DFT results

Hf4InSiC2 in P-6m2 by DFT (r2SCAN) → 5d orbital population per Hf atom (occupied states) 3.0, 5s orbital population per In atom (occupied states) 1.1, centroid of the occupied In 5s PDOS (E_F = 0) -5.54 eV, 5p orbital population per In atom (occupied states) 2.3, centroid of the occupied In 5p PDOS (E_F = 0) -2.69 eV, 3p orbital population per Si atom (occupied states) 2.8
Bi7Ta3O18 in P1 by DFT (r2SCAN) → 2p orbital population per O atom (occupied states) 5.0, centre of gravity of the occupied O 2p states with respect to the top of the valence band -2.77 eV
InIrO4 in P21/c by DFT (r2SCAN) → 5s orbital population per In atom (occupied states) 0.6, centroid of the occupied In 5s PDOS (E_F = 0) -5.63 eV, 5p orbital population per In atom (occupied states) 0.6, centroid of the occupied In 5p PDOS (E_F = 0) -4.46 eV, 5d orbital population per Ir atom (occupied states) 6.4, centroid of the occupied Ir 5d PDOS (E_F = 0) -4.17 eV
YPt2Ga3 in C2/m by DFT (r2SCAN) → 4d orbital population per Y atom (occupied states) 1.9, centroid of the occupied Y 4d PDOS (E_F = 0) -2.65 eV, 5d orbital population per Pt atom (occupied states) 8.9, centroid of the occupied Pt 5d PDOS (E_F = 0) -3.85 eV, 4s orbital population per Ga atom (occupied states) 1.1, centroid of the occupied Ga 4s PDOS (E_F = 0) -7.16 eV